crystal	symmetry	system	theory	lowest zone-center optical phonon frequency (negative if imaginary) [cm-1]	average ε∞	n_avg (long-wavelength limit, mean over directions)	ne − no
Be2Zn3SSe4	R3m	at 2 GPa	DFT-PBEsol	40.92	6.577	2.565	0.019